Simulation summary

VSi2 (space group Fm-3m)
functional: SevenNet-l3i5 (machine-learned potential)
relative energy vs. the P6422 polymorph: 506.4 meV/atom